{"compound": "(101) surface of α-cristobalite SiO2 with 4.9 Q³ silanols/nm²", "system": "band of the La-O stretch of O bonded to Hf and La (mixed with the skeletal bend at Hf bonded to three N and O; 2 modes per cell) at the reacting site after the step La-O-H* + Hf(NMe2)4 → La-O-Hf(NMe2)3* + HNMe2 (earlier: LaCp3 binds at O-H and loses Cp as CpH, then H2O replaces the grafted group's Cp with OH, releasing CpH (twice)), A_cell = 1.6 nm²", "method": "GGA-PBEsol", "remark": "another conformer than in r2SCAN+rVV10; other bonds also changed, which the equation doesn't show; the product may have lower forms", "avg. bond length (stretching bonds) [angstrom]": 2.228}